DFT results

With DFT-PBE, we obtain for orthorhombic Ca₂FeNbO₆ (calcium iron niobium oxide) [Pmm2, No. 25] a magnetization M of 0.4 μB/atom.

With DFT-PBE, we obtain for rhombohedral Mn1 O3 Si1 [R3c, No. 161] (at 2.5 GPa) a magnetization M of 1.0 μB/atom.